{"formula": "Ba3SrSn2O8", "sg": "Amm2", "xc": "rigid-ion Morse (force field)", "bulk modulus B0 [GPa]": 102}